Task: estimate the HSE06 result for a neutral Au antisite on the Ni site (5-fold site) in Ca₂AuNi₃Ge₄ (No. 115) (30 atoms per supercell, pure elements as reference) (remark: doubtful: it includes the strain energy of another functional's geometry).
Answer: formation energy 0.5 eV

Task: estimate the HSE06 result for Hf substituting for Sc (next to 5 Br and 1 Co) in Sc₇CoBr₁₂ (No. 148) (x_Hf = 7.14%) (remark: doubtful).
Answer: computed widest gap near the Fermi level 0.747 eV

Q: What does MACE-MPA-0 (machine-learned potential) give for a neutral Si vacancy in WMn₂Si (No. 123) (32 atoms per supercell, pure elements as reference)?
A: The formation energy is 2.9 eV.

Task: estimate the TASK result for Y2MnSe4 (Fd-3m).
Answer: largest spin moment on one atom 4.564 μB

Q: What does SCAN+rVV10 give for the IrCoGe₂ (110) surface (No. 225) (8.5-Å-thick slab) (remark: doubtful)?
A: The spin polarisation near the Fermi level is 5.80 %.

Task: estimate the r2SCAN result for the GaSn₂Sb (110) surface (No. 122) (9.0-Å-thick slab).
Answer: surface energy 0.6 J/m2

Task: estimate the vdW-DF2 result for Mo₂VSe₆ (No. 8).
Answer: computed band gap 0.0 eV

Task: estimate the HSE06+D3 result for MgBi2Te4 (R-3m).
Answer: electron effective mass 0.15 m_e

Q: What does optB88-vdW give for Sn substituting for Ge in GeSe₂ (germanium diselenide) (No. 122) (1 out of 10) (remark: doubtful: it includes the strain energy of another functional's geometry)?
A: The substitution energy is -0.2 eV.

Task: estimate the r2SCAN result for a neutral Rh vacancy in Rh₂PtNiAl₄ (No. 166) (periodic cell with 32 atoms).
Answer: mean outward shift of the defect site's first shell of neighbours -0.031 Å and largest shift of a host atom 0.091 Å

Q: What does r2SCAN give for the (010) surface of La6C2N (C2/m) (7.3 Å film)?
A: The density of states within about 0.2 eV of the Fermi level is 0.845 states/eV per atom.

Task: estimate the PBEsol result for the Fe₂TlSe₂ (100) surface (No. 139) (7.2-Å-thick slab).
Answer: work function 4.4 eV